Simulation summary

With GGA-PBEsol, we obtain for the (001) surface of alpha-MoSi2 (I4/mmm) (15.7 Å film) a work function of 4.49 eV. Experiment gives MoSi2 (I4/mmm) a work function of 4.5 eV.
Calculations on a slab model of the (110) surface of intermetallic NiAl (around 12 angstroms thick, outermost aluminum swapped out for platinum) with GGA-PBEsol yield a work function of 5.27 eV.
Calculations on a two-dimensional structure of TiSn2Se6 (titanium tin selenide) with GGA-PBE yield a work function of 5.71 eV.
With GGA-PBE, we obtain for the (10-10) surface of hcp Hf (P63/mmc) (5.5 Å film) a work function of 3.99 eV. Measurements on Hf (hcp, P63/mmc) find a work function of 3.9 eV (photoemission).
With RPBE, we obtain for the (10-10) surface of HfN (P63/mmc) (10.8 Å film) a work function of 3.61 eV. When HfN (Fm-3m) is measured, the work function is 3.7 eV.
With GGA-PBEsol, we obtain for the (10-10) surface of trigonal ScHf2C3 (scandium hafnium carbide) (P-3m1, No. 164) (5.7 Å thick) a work function of 3.88 eV.
Calculations on hcp Rh(11-20) surface (P63/mmc, No. 194) (6.8 Å thick) with rev-vdW-DF2 yield a work function of 4.46 eV. Experimentally, Rh (fcc, Fm-3m) has a work function of 4.8 eV (photoelectric).
Calculations on the (101) surface of tetragonal WGe2 (tungsten germanide) (I4/mmm, No. 139) (9.3 Å thick) with r²SCAN yield a work function of 4.88 eV.
With GGA-PBEsol, we obtain for the (0001) surface of Ni3Sn (P63/mmc) (10.5 Å film) a work function of 4.81 eV.
With GGA-PBE, we obtain for the (100) surface of tetragonal MnFeGe4 (manganese iron germanide) (I422, No. 97) (11.9 Å thick) a work function of 4.47 eV.
With GGA-PBEsol, we obtain for a sheet of TiSnSe4 (P2/m) (2 layers) a work function of 5.73 eV.
With rev-vdW-DF2, we obtain for a slab model of the (010) surface of intermetallic PdAuSn8 (slab thickness of about 12 Å, indexed in the ordered cell, Sn atoms nearest the surface replaced with Bi) a work function of 4.11 eV.
With GGA-PBE, we obtain for monoclinic intermetallic Li2Ag5(100) surface (C2/m, No. 12) (9.6 Å thick) a work function of 3.79 eV.
With GGA-PBE, we obtain for orthorhombic PdGe(010) surface (5.4 Å thick) a work function of 4.20 eV.
Calculations on the (110) surface of NaYAgIn (P4mm) (7.7 Å film) with GGA-PBE yield a work function of 3.36 eV.
With r2SCAN+rVV10, we obtain for a sheet of CuSe (P4/nmm) (3 layers) a work function of 5.81 eV.
Calculations on a two-dimensional structure of rhombohedral La2TeI2 (R-3m, No. 166) (1-layer slab) with r2SCAN+D3(BJ) yield a work function of 3.77 eV.
Calculations on a two-dimensional structure of monoclinic ordered MoS0.25Se0.25Te1.5 (Pm, No. 6) (1-layer slab) with r²SCAN (remark: doubtful) yield a work function of 4.86 eV.
Calculations on monoclinic intermetallic TaTiAl8(110) surface (P2/m, No. 10) (7.6 Å thick) with r²SCAN yield a work function of 4.24 eV.
Calculations on the (11-20) surface of HfZrN2 (P-6m2) (7.9 Å film) with GGA-PBEsol yield a work function of 3.90 eV.
Calculations on the (010) surface of orthorhombic PdNiSi2 (palladium nickel silicide) (Pmc21, No. 26) (17.8 Å thick) with GGA-PBE yield a work function of 4.29 eV.
With r²SCAN, we obtain for a slab model of the (010) surface of intermetallic NiTi (around 10 angstroms thick, outermost nickel swapped out for platinum) a work function of 4.72 eV.
With GGA-PBEsol, we obtain for the (001) surface of Na4IrO4 (I4/m) (4.7 Å film) a work function of 3.11 eV.
Calculations on body-centered cubic W(111) surface (5.5 Å thick) with GGA-PBE yield a work function of 3.76 eV. When the (111) surface of W (Im-3m) is measured, the work function is 4.6 eV ((111) face, clean substrate before CO adsorption).